First-principles data

Q: What does B3LYP give for NaCl-type barium selenide?
A: The static dielectric constant κ is 13.
As measured, BaSe (Fm-3m) has a static permittivity of 10.7.

Task: estimate the HSE06+D3 result for cesium nitrate-II.
Answer: calculated smallest valence-to-conduction band separation at the same k-point 5.60 eV

Q: What does HSE06+D3 give for α-bismuth(III) telluride?
A: The Debye temperature is 185 K.
Experiment gives Bi2Te3 (R-3m) a Debye temperature of 155.5 K (0 K, calorimetric, maximum-melting composition, slightly Bi-rich).

Q: What does BEEF-vdW give for L12 LuPt3 [Pm-3m]?
A: The magnetic moment is 0.0 Bohr magnetons per atom.